Calculated properties

W on Ga's site in β-Ga2O3 [C2/m] (octahedral Ga site, charge +3, no free-carrier scattering, averaged over directions) was studied in r2SCAN + T-matrix and Boltzmann transport (remark: this method missed its lab check on dopants that give free carriers; the defect's scattering is probably a little low; the change in the bonds probably reaches beyond the atoms calculated), where its lattice thermal conductivity at room temperature for a defect concentration of 1 × 10¹⁷ cm⁻³ equals 18.7 W/(m K), its phonon thermal conductivity at room temperature and a defect density of 1 × 10¹⁸ cm⁻³ equals 18.5 W/(m K), its phonon thermal conductivity at room temperature and a defect density of 1 × 10¹⁹ cm⁻³ equals 16.8 W/(m K), its k_ph (300 K, defect conc. 1e20 cm⁻³) equals 10.8 W/(m K) and its κ_lat(300 K) at a defect concentration of 1×10²¹ cm⁻³ equals 4.69 W/(m K). Within HSE06 (partly with r2SCAN force constants) + T-matrix and Boltzmann transport, the point defect Ba_C in 3C-silicon carbide (defect charge +4, carrier-phonon scattering not included) (remark: the same calculation in r2SCAN missed its lab check on dopants that give free carriers; the defect's scattering is probably a little low; from a small supercell, whose images affect the defect strongly) is found to have a lattice thermal conductivity at room temperature for a defect concentration of 1 × 10¹⁷ cm⁻³ of 535 W/(m K), a phonon thermal conductivity at room temperature and a defect density of 1 × 10¹⁸ cm⁻³ of 510 W/(m K), a phonon thermal conductivity at room temperature and a defect density of 1 × 10¹⁹ cm⁻³ of 386 W/(m K) and a k_ph (300 K, defect conc. 1e20 cm⁻³) of 149 W/(m K).